{"formula": "cubic ZrC(100) on rock-salt HoN(100), fit 2", "xc": "r²SCAN+rVV10", "remark": "this method failed a lab check: work of separation", "W_sep [J/m^2]": 0.890}
{"formula": "orthorhombic W2C(010) on fcc Cu(110), fit 2", "xc": "r²SCAN+rVV10", "W_sep [J/m^2]": 3.73, "minimum interfacial distance [Å]": 1.92}
{"formula": "monolayer MoxW1−xS2 (x = 0.75) stacked on monolayer PtTeSe", "xc": "r²SCAN+rVV10", "interlayer adhesion energy [meV/Å^2]": 16.1, "interlayer distance [Å]": 3.38, "interface dipole potential step [eV]": -0.0423}
{"formula": "interface of GaAs1−xSbx (x = 0.5) with Al0.3125Ga0.6875As0.75Sb0.25 (substrate: Al0.3125Ga0.6875As0.75Sb0.25(001))", "xc": "HSE06 + SOC", "CBO (Al0.3125Ga0.6875As0.75Sb0.25 relative to GaAs0.5Sb0.5) [eV]": 0.0697, "VBO (GaAs0.5Sb0.5 relative to Al0.3125Ga0.6875As0.75Sb0.25) [eV]": 0.404, "calculated band gap of GaAs0.5Sb0.5 [eV]": 0.816, "calculated band gap of Al0.3125Ga0.6875As0.75Sb0.25 [eV]": 1.29}
{"formula": "hexagonal TiB2(10-12)/orthorhombic PtO2(110) contact", "xc": "r²SCAN+rVV10 with HSE06 band edges", "remark": "this method failed a lab check: a barrier's change between two metals on one substrate", "n-type barrier height [eV]": 1.16, "p-type barrier height [eV]": 0.951}
{"formula": "InAs/Al0.4375Ga0.5625Sb on GaSb(001)", "xc": "HSE06 + SOC", "CBO (Al0.4375Ga0.5625Sb relative to InAs) [eV]": 1.26, "VBO (InAs relative to Al0.4375Ga0.5625Sb) [eV]": -0.401, "calculated band gap of InAs [eV]": 0.263, "calculated band gap of Al0.4375Ga0.5625Sb [eV]": 1.12}
{"formula": "C2/c Nb2O5(100) on P3221 SiO2(10-10)", "xc": "r²SCAN+rVV10 with HSE06 band edges", "VBO (Nb2O5 relative to SiO2) [eV]": 1.07, "CBO (Nb2O5 relative to SiO2) [eV]": -2.68}
{"formula": "fcc Au(111)/orthorhombic GeS(001) contact, fit 4", "xc": "r²SCAN+rVV10 with HSE06 band edges", "remark": "this method failed a lab check: a barrier's change between two metals on one substrate", "n-type barrier height [eV]": 1.06, "p-type barrier height [eV]": 0.632}